Calculated properties

MgZn$_2$O$_3$ (space group Cm), Cm order with 39% unlike pairs by SevenNet-l3i5+D3(BJ) (machine-learned potential) => energy relative to the Cm ordering with 44% unlike pairs 0.474 meV per atom
AlGaAs$_2$ (space group Cm), Cm order with 56% unlike pairs by PET-OMat-S (machine-learned potential) => energy relative to the Cm ordering with 44% unlike pairs 0.309 meV per atom
GaAlP2 (space group Cm), Cm order with 50% unlike pairs by GFN1-xTB (tight binding) => energy relative to the Cm ordering with 44% unlike pairs -2.141 meV per atom
GaAl2N3 (space group Cm), Cm order with 39% unlike pairs by MS2 (remark: doubtful: it includes the strain energy of another functional's geometry) => energy relative to the Cm ordering with 44% unlike pairs -0.117 meV per atom